Na<sub>3</sub>Cd<sub>2</sub>OsO<sub>6</sub> (C2/m, #12), 189Os Mössbauer spectrum by r²SCAN => eQV_zz(Os) -3.17 mm/s, EFG tensor eigenvalue V<sub>zz</sub> for Os -4.45 ×10²¹ V/m², asymmetry parameter η of the Os EFG tensor 0.27
cubic Laves phase UOs<sub>2</sub>, 189Os Mössbauer spectrum by r²SCAN => eQV_zz(Os) -17.32 mm/s, EFG tensor eigenvalue V<sub>zz</sub> for Os -24.3 ×10²¹ V/m², asymmetry parameter η of the Os EFG tensor 0.00
CsLi<sub>2</sub>OsBr<sub>8</sub> (P-1, #2), 189Os Mössbauer spectrum by r²SCAN+rVV10 => eQV_zz(Os) -9.00 mm/s, EFG tensor eigenvalue V<sub>zz</sub> for Os -12.6 ×10²¹ V/m², asymmetry parameter η of the Os EFG tensor 0.21
NaOsAsO<sub>6</sub> (C2, #5), 189Os Mössbauer spectrum by r²SCAN => eQV_zz(Os) -11.81 mm/s, EFG tensor eigenvalue V<sub>zz</sub> for Os -16.6 ×10²¹ V/m², asymmetry parameter η of the Os EFG tensor 0.19